First-principles data

| crystal | symmetry | system | functional | remark | result |
|---|---|---|---|---|---|
| amorphous Si₃N₄ with F and NH surface densities of 4.3 and 4.3 nm⁻², respectively | - | etch step (*N)2SiF2 + ClF3(g) → (*N)SiF3 + *N(ClF2) (ClF3 breaking the Si-N back bond; once the site has reacted with 1 HF), at the Si that starts bonded to F at 1.58, F at 1.58, N at 1.72 and N at 1.74 Å, whose 1.72 Å bond breaks, 1.16 nm² cell | r2SCAN+rVV10 | one patch of a glass that a learned potential made; one site of one small amorphous model; the surface is metastable, as it has a lower form | Si-F distance at the transition state (a bond that the reaction forms) 2.50 Å; N-Cl distance at the transition state (a bond that the reaction forms) 3.11 Å; fluorine–chlorine separation in the transition state for the bond that breaks 2.11 Å; silicon–nitrogen separation in the transition state for the bond that breaks 1.74 Å |
| elementary step SiH₃N(CH₃)₂* → N(CH₃)₂* + SiH₃* over the Si termination of TaSi₂(101̄2) in the presence of preadsorbed fluorine (15.7 atoms/nm²) | - | 1.53 nm² cell | harmonic transition-state theory on rev-vdW-DF2 | this method missed its lab check on clean surfaces' barriers; the layer has a lower arrangement that the search missed; the barrier may be too high, as the path starts above the reactants' lowest state; the surface itself rearranges; counts from the reactant's rearranged layer; the top may be too high, as its layer is in a higher form than the reactant's; the search may have missed a lower arrangement of the layer; may include a further rebuilding of the surface; only an estimate, as no saddle converged; may be too fast, as any rise to the separated fragments isn't counted | log10 of the reactive sticking probability at 300 °C, assuming no blocking by the layer -17.5 |
| gaseous CoCp(C2H4) | - | name: (cyclopentadienyl)(ethylene)cobalt | G0W0@ωB97X-D3(BJ)//ωB97X-D3(BJ) | not checked against measurements | electron binding energy of occupied level 7, numbered downward from the highest with degenerate levels taken together 9.4 eV; electron binding energy of occupied level 8, numbered downward from the highest with degenerate levels taken together 9.6 eV; electron binding energy of occupied level 9, numbered downward from the highest with degenerate levels taken together 9.8 eV; electron binding energy of occupied level 10, numbered downward from the highest with degenerate levels taken together 10.5 eV; electron binding energy of occupied level 11, numbered downward from the highest with degenerate levels taken together 10.9 eV; electron binding energy of occupied level 12, numbered downward from the highest with degenerate levels taken together 11.1 eV |
| anatase TiO₂(001) after fluorination to 4.7 terminal F per nm² | - | etch step *TiF + *O + HF(g) + HF(g) → *TiF-F + *O-H + HF(g) (HF splitting its H-F bond over TiF and O, with a second HF as the proton's relay), 1.28 nm² cell | RPBE//r2SCAN+rVV10 | not checked against measurements; a higher saddle may lie on the way; the saddle covers only a later part of the step | Ea (relative to an intermediate) 0.48 eV; transition-state energy relative to the separated reactants 0.13 eV; max_(i<j) (Ej − Ei) along the reaction path, including desorption 0.48 eV |
| Al(hfac)(CH3)2 adsorbed on Rh(100) | - | hfac: hexafluoroacetylacetonate | rev-vdW-DF2 | this method missed its lab check | surface binding energy of the adsorbate, Eb (negative if bound) -2.75 eV; formation energy w.r.t. Al(s) + CH₄(g) + H₂O(g) + HF(g) + H₂(g) 6.41 eV |
| N₂O/Ge(100)-(2×1) with OH and H on opposite ends of each dimer and every OH on the same side of the row | - | coverage 0.78 per nm², intact | ωB97M-V//r2SCAN+rVV10 | not checked against measurements; at best metastable, as a reacted form is lower in r2SCAN+rVV10 | adsorption energy, negative when adsorption is favourable -0.28 eV |
| AbbA/CaB-stacked PtSSe over GaS (Se, Pt and S planes from the bottom up) | - | sites lettered from the bottom, anions in capitals, strained to a common lattice | rev-vdW-DF2 | not checked against measurements | E_VBM − E_vac (top side) -6.530 eV; conduction band edge Ec relative to the vacuum level on the upper side -5.035 eV |
| gaseous MnCp(CO)(OH2) | - | name: aqua(carbonyl)(cyclopentadienyl)manganese | binary-encounter-Bethe (BEB) theory on Hartree-Fock orbitals with an ωB97M-V threshold | not checked against measurements; a ground state's spin is unsure | electron-impact total ionization cross section (TICS) at 8 eV 0.351 Å²; electron-impact total ionization cross section (TICS) at 10 eV 1.20 Å²; electron-impact total ionization cross section (TICS) at 12 eV 2.19 Å²; electron-impact total ionization cross section (TICS) at 15 eV 3.59 Å²; electron-impact total ionization cross section (TICS) at 20 eV 6.96 Å²; electron-impact total ionization cross section (TICS) at 30 eV 12.6 Å² |
| reactant complex of the gas-phase abstraction Rh(C2H4)2(acac) + F → Rh(CH3C(O)CHC(CH2)O)(C2H4)2 + HF | - | doublet; acac: acetylacetonate | r2SCAN-D4//ωB97X-D3(BJ) | not checked against measurements | H_rel (298 K, separated reactants as zero) -253.0 kJ/mol |
| unterminated 4H-SiC(112̄0) surface | - | surface Si atom (bonded to 3 C, and to C of the adsorbate; level with the adsorbate-free surface's top heavy atom) beside intact adsorbed pyridine, coverage 0.93 per nm² | r2SCAN on r2SCAN+rVV10 geometries | - | initial-state Bader charge of Si (no core hole) 2.75 e; final-state partial charge on Si from Bader analysis, including the charge of the core hole 1.72 e |
| an extra F atom in amorphous Ir45Ta55 | - | in one cell, at the most stable site, with nearby atoms Ta 2.08, Ta 2.13, Ta 2.17 Å away, without zero-point energy | DFT-r2SCAN | not checked against measurements; a site's energy may be too low, if the glass itself settled; a most stable site has a host atom moved to another place, and a lower one may have been missed; the search's rougher settings may have chosen the wrong site or path; a learned potential made the glass | incorporation energy per atom at the most stable site (F₂ gas reference) -2.80 eV |
| TiSi | Pnma | neutral Ti vacancy, rich limits set by the pure elements or spontaneous vacancies, ignoring other compounds | optB86b-vdW on r2SCAN geometries | not checked against measurements | energy of formation at Ti-rich chemical potentials 3.26 eV; energy of formation at Si-rich chemical potentials 1.71 eV |
| surface reaction SiH₃N(CH₃)₂* → SiH₂N(CH₃)₂* + H* over IrSi(011), Si-terminated, axes b < a < c, with a preadsorbed Ir density of 19.1 per nm² | - | 1.57 nm² cell | harmonic transition-state theory on RPBE//rev-vdW-DF2 | it may split as it lands; the saddle is mainly another motion than the bond's breaking; may be too fast, as any rise to the separated fragments isn't counted | log10(k1/s⁻¹), forward step, T = 200 °C 11.2; log10(k1/s⁻¹), forward step, T = 300 °C 11.4; log10(k1/s⁻¹), forward step, T = 400 °C 11.5 |
| glassy InGaZnO₄ | - | O atom (bonded to 2 In, 1 Ga and 1 Zn; 2.91 Å from the defect) at an O vacancy holding one H (charge -1; as H on metal; the missing O was bonded to 1 In, 1 Ga and 1 Zn; nearest metals Zn at 1.7 Å, In at 1.9 Å, Ga at 2.3 Å, Ga at 2.6 Å and Ga at 3.1 Å) | DFT-r2SCAN | not checked against measurements; a learned potential made the glass; it may ionize in a larger cell; metals trap two of the electrons, and in HSE06 such forms are almost never as stable as charge +1; without the cell's charged background, about 0.2 eV higher per unit of positive charge; with the core hole its sign may differ | initial-state O 1s core-level binding energy shift relative to the O average in the defect-free film 0.49 eV; initial-state O 1s core-level binding energy shift relative to the same atom in the defect-free structure 0.14 eV |
| N at the O site near the SiO₂-on-Al₀.₂₅Ga₀.₇₅N polar-face interfaces | - | 1.1 Å into the amorphous SiO2 from interface 1, the metal face, (0001), of Al0.25Ga0.75N against SiO2, at a site bonded to 1 Al + 1 Si | HISS | one site in one model; shallow levels aren't counted | stable defect charge at EF − EV = 0, with EV that of Al₀.₂₅Ga₀.₇₅N 3 e; stable defect charge state at EF = EC of Al₀.₂₅Ga₀.₇₅N -1 e |
| gallium mononitride | - | Be–Al complex (Beᵢ–Al_Ga), charge +2, atom: Al with 4 N at 1.83 to 1.95 Å and 1 Be at 2.24 Å, part of the defect | PBEsol ΔSCF on r2SCAN geometries | such values missed their lab check, which had only other elements | Al 2p BE shift referenced to the aluminum-on-gallium defect with charge 0 1.12 eV |
| wurtzite AlN co-doped with Mg (16.7% of cation sites) and Ti (16.7% of cation sites) | - | (0001) film at +2% biaxial strain, one quasi-random Al32Mg8Ti8N48 cell, uniform polarization reversal through the layered hexagonal structure | DFT-PBEsol | the same calculation in r2SCAN+rVV10 missed its lab check; real films switch at far lower fields | intrinsic Ec from the steepest slope of the path (forward) 11.8 MV/cm; intrinsic coercive field from the maximum slope of the switching path, backward 11.4 MV/cm |
| reaction SiH2I2* → SiH2I* + I* on Ni-terminated δ-Ni2Si(100) (axes b < a < c) precovered with 5.7 I per nm² | - | 1.05 nm² cell | RPBE//rev-vdW-DF2 | a lower path, on which other bonds change too, may exist | apparent activation barrier, referenced to the gas-phase reactant 1.93 eV; transition-state energy relative to that on the clean surface, both referenced to the gas phase 3.01 eV |
| Sn_n (n = 3) on O-precovered Mo(110) (½ ML O in threefold hollows, 2×1 periodicity) | - | lowest form found, unreacted with the surface | r2SCAN+rVV10 | this method missed its lab check | energy released per atom when isolated adatoms aggregate into the cluster (positive if exothermic) -0.03 eV; dissociation energy for loss of one atom as an isolated adatom -0.09 eV; mean adsorption energy per atom relative to free atoms (positive = exothermic) 3.55 eV |
| a Ge dangling bond (backed by two Si and one Ge) near the interface of SiO2 on relaxed Si0.5Ge0.5(001) | - | 0.5 Å into the Si0.5Ge0.5 from interface 2, total charge 0, reaction: Ge-H + H2O → Ge-OH + H2 | DFT-r2SCAN | one path at one site in one model; the products have a lower arrangement; only H's modes are counted; not checked against measurements | ZPE(TS) − ZPE(initial state), H isotope -0.142 eV; ΔE_ZPE‡ (forward, D) -0.101 eV; zero-point energy correction to the reverse barrier for hydrogen -0.057 eV; ZPVE correction to the reverse reaction barrier with D -0.040 eV; zero-point energy contribution to ΔE of reaction, with hydrogen -0.085 eV; zero-point energy correction to the reaction energy, with deuterium -0.060 eV |
| amorphous multicomponent oxide with In, Ga and Zn cations in a mole ratio of 2:1:3 | - | O atom (bonded to 2 In, 1 Ga and 1 Zn; 2.77 Å from the defect) at an O vacancy (charge 0; the missing O was bonded to 2 In and 1 Zn; nearest metals Zn at 1.3 Å, In at 2.1 Å, In at 2.2 Å, Ga at 2.9 Å and Ga at 3.0 Å) | LAK on r2SCAN geometries | such values missed their lab check; a learned potential made the glass; the sign means little, as η is near 1 | nuclear quadrupole coupling constant C_Q of ¹⁷O 3.20 MHz |
| indium monophosphide | - | In-on-P antisite, charge +1, spin 3/2, about Td symmetry, nucleus: In with 4 P at 2.55 to 2.57 Å, 6.49 Å from the atom with the most spin, mean of 12 alike | r2SCAN on HSE06 geometries | - | spin density integrated over the atom's Voronoi cell 0.013 electrons |
| copper | Fm3̄m | (111) cleavage with In replacing Cu atoms at the fracture plane, 6.03 In per nm² or 1 per 3 primitive cells of the plane, neutral cell, cut between atomic planes 2.06 Å apart | r2SCAN+rVV10 on r2SCAN geometries | not checked against measurements | change in unrelaxed cleavage energy per In atom with respect to the pristine crystal -0.95 eV; ideal cleavage strength (rigid separation, estimated at the opening where the r2SCAN stress peaks) 18.0 GPa; estimated change in peak cohesive stress (σ_max − σ_max,pure)/σ_max,pure at the r2SCAN peak-traction opening -25.2 % |
| gas-phase dissociative electron attachment e⁻ + TeH(OtBu) → TeH + OtBu⁻ | - | - | B2GP-PLYP-D3(BJ)//ωB97X-D3(BJ) | not checked against measurements | thermochemical threshold at 0 K 0.30 eV |
| gas-phase ligand exchange PtH2(MeCp)(CH3) + SiH4 → PtH3(MeCp) + SiH3CH3 | - | - | PW6B95-D3(BJ)//ωB97X-D3(BJ) | not checked against measurements; a far lower saddle may exist | ΔH‡(298 K) relative to separated reactants on the singlet surface 191.4 kJ/mol |
| amorphous In-Ga-Zn oxide (In:Ga:Zn = 1:2:1) | - | O atom (bonded to 2 Ga and 1 Zn; 3.62 Å from the defect) at an O vacancy holding one H (charge -1; as H on metal; the missing O was bonded to 1 In, 1 Ga and 1 Zn; nearest metals Ga at 1.6 Å, Zn at 1.7 Å, In at 2.5 Å, Zn at 3.2 Å and Ga at 3.2 Å) | HSE06 on r2SCAN geometries | such values missed their lab check; a learned potential made the glass; metals trap two of the electrons, and in HSE06 such forms are almost never as stable as charge +1 | nuclear quadrupole coupling constant C_Q of ¹⁷O 5.78 MHz |
| amorphous multicomponent oxide with In, Ga and Zn cations in a mole ratio of 3:1:1 | - | Zn atom (bonded to 4 O; 3.49 Å from the defect) at interstitial H (charge -1; as H on metal; nearest metals Zn at 1.6 Å, In at 1.9 Å, In at 2.3 Å, Zn at 3.0 Å and Zn at 3.5 Å) | DFT-r2SCAN | such values missed their lab check; a learned potential made the glass; usually not the lowest form at this charge | ⁶⁷Zn quadrupole coupling constant (C_Q) -15.7 MHz; EFG tensor asymmetry 0.73 |
| clean MgO(100) | - | Ru atom (in a molecule with no bond to the surface; bonded to 10 C) of intact adsorbed Ru(EtCp)2, coverage 0.71 per nm² | PBEsol ΔSCF on r2SCAN+rVV10 geometries | not checked against measurements; less sure for a transition metal in a compound | core-level Ru 3d5/2 binding-energy shift (relative to Ru bonded to 10 C in gaseous Ru(EtCp)2) -0.67 eV |
| Ge atom dissolved interstitially in amorphous ZrO₂ | - | charge 0, mean over cells' lowest sites | DFT-r2SCAN | a learned potential made the glass; charge or spin leaves the guest in some cells | atoms-in-molecules (AIM) charge on Ge 0.77 e; net spin magnetization 0.0 μB |
| (Li, B)-codoped ZnO in the rocksalt structure (4.17% and 4.17% of cation sites, respectively) | - | stress-free, one quasi-random Zn44Li2B2O48 cell | HSE06 on r2SCAN+rVV10 geometries | this method missed its lab check | computed electronic band gap (counting any defect levels) 2.90 eV |
| CH₃OH on the (001) face of Al/Cu-terminated η2-CuAl in the b < c < a setting | - | - | rev-vdW-DF2 | this method missed its lab check on binding energies | harmonic Gibbs free energy of adsorption at 10 Pa and 200 °C 0.21 eV; harmonic Gibbs free energy of adsorption at 10 Pa and 300 °C 0.44 eV; harmonic Gibbs free energy of adsorption at 10 Pa and 400 °C 0.67 eV |
| monoclinic hafnium(IV) oxide | P2₁/c | F–Ba complex (F_O–Ba_Hf), charge 0, spin 1/2, on the O site with 3 Hf at a mean 2.08 Å, about C1 symmetry, nucleus: Ba with 1 F at 2.40 Å and 7 O at 2.40 to 3.25 Å, part of the defect, 4.43 Å from the atom with the most spin | DD-PBE0 on HSE06 geometries | this charge is never the stable one; the isotropic part lacks core polarization | isotropic ¹³⁷Ba hyperfine coupling a 84.4 MHz; anisotropic ¹³⁷Ba hyperfine parameter b (A∥ = a + 2b) 27.9 MHz |